According to hybrid DFT (HSE06), Al$_4$Cu$_3$Ir$_4$Mo in #5 (remark: doubtful: it includes the strain energy of another functional's geometry) has a heat of formation of -0.38 eV atom⁻¹.
At the DFT (r2SCAN) level, Hg$_3$Zn$_5$Mg$_2$S$_6$Se$_4$ in #5 shows a heat of formation of -0.81 eV atom⁻¹.
According to DFT (LDA), Bi$_2$SnInNi$_2$ in #132 (remark: doubtful: it includes the strain energy of another functional's geometry) has a heat of formation of 0.06 eV atom⁻¹.
At the HSE06+D3(BJ) level, ScTeSe$_4$ in #12 (remark: doubtful: it includes the strain energy of another functional's geometry) shows a heat of formation of -0.70 eV atom⁻¹.
According to DFT (PBEsol), In4Sn4BiSb3 in P3m1 has a heat of formation of 0.00 eV atom⁻¹.
According to PET-MAD-S 1.6 (machine-learned potential), Ga$_2$In$_6$Te$_6$SeS in #1 has a heat of formation of -0.39 eV atom⁻¹.
According to BEEF-vdW, BaLi$_2$GeO$_4$ in #121 (remark: doubtful: it includes the strain energy of another functional's geometry) has a heat of formation of -2.27 eV atom⁻¹.
According to optB86b-vdW, CaPtGa in P-6m2 (remark: doubtful: it includes the strain energy of another functional's geometry) has a heat of formation of -0.84 eV atom⁻¹.
According to MACE-MPA-0 (machine-learned potential), TiZr$_2$Hf$_3$Ge$_3$ in #38 has a heat of formation of -0.64 eV atom⁻¹.
At the vdW-DF-C09 level, AuMgBa$_2$ in #160 (remark: doubtful: it includes the strain energy of another functional's geometry) shows a heat of formation of -0.30 eV atom⁻¹.
According to PET-OMat-S (machine-learned potential), Al$_5$Co$_2$Rh$_3$ in #10 has a heat of formation of -0.88 eV atom⁻¹.
At the DFT (r2SCAN) level, Sn2BiSbSe4S in Cm shows a heat of formation of -0.33 eV atom⁻¹.
According to SCAN+rVV10, GaInSb$_2$ in #26 (remark: doubtful: it includes the strain energy of another functional's geometry) has a heat of formation of -0.11 eV atom⁻¹.
According to hybrid DFT (HSE06), Sn$_4$Cd$_2$Pb$_2$Te$_3$S$_5$ in #8 (remark: doubtful: it includes the strain energy of another functional's geometry) has a heat of formation of -0.38 eV atom⁻¹.
According to hybrid DFT (HSE06), Ta4NbW11 in P-4m2 has a heat of formation of -0.09 eV atom⁻¹.
At the BEEF-vdW level, Zn3STe2 in Imm2 (remark: doubtful: it includes the strain energy of another functional's geometry) shows a heat of formation of -0.57 eV atom⁻¹.